Computed values

With r²SCAN on HSE06 geometries, we obtain for a zinc monovacancy next to magnesium on the zinc site in zinc oxide ZnO (charge 0, spin 1, about C1 symmetry, nucleus: Zn with 4 O at 1.94 to 2.01 Å, 2.01 Å from the atom with the most spin) a zinc-67 nuclear quadrupole coupling constant (NQCC) of 13.8 MHz and a Voronoi atomic spin population ρ of 0.011 electrons.
With r²SCAN on r²SCAN+rVV10 geometries, we obtain for the reaction Al-O + H2 → Al-H + H-O of one molecule with one Al-O bond in amorphous-phase Al2O3 (arithmetic mean across 3 typical bonds) (remark: barely checked against measurements; a learned potential made the glass; probably about 0.2 eV too low, to judge by coupled cluster on molecules; the search is unsure in glasses with a metal; many such bonds gave no path; at some sites the attacked bond doesn't fully break; at some sites a higher saddle may lie on the way) a TS energy (relative to the isolated molecule and bare glass) of 2.85 eV.